Simulation summary

| Crystal | Theory | Remark | Result |
|---|---|---|---|
| AlH(CH3)2 adsorbed on Al/Ni-terminated NiAl(110) | r²SCAN+rVV10//rev-vdW-DF2 | the same calculation in rev-vdW-DF2 missed its lab check | adsorption energy E_ads (negative = bound) -2.09 eV; formation energy w.r.t. Al(s) + CH4(g) + H2(g) -0.13 eV |
| a single Mo adatom at a B step (with a triangular microfacet) of Al(111) | r²SCAN+rVV10 | this method missed its lab check on metal adatoms; the adatom is metastable, as it's lower once it enters or rearranges the surface; functionals disagree on its spin | step-foot adsorption energy, E_ads = E(slab+atom) − E(slab) − E(atom) -4.014 eV |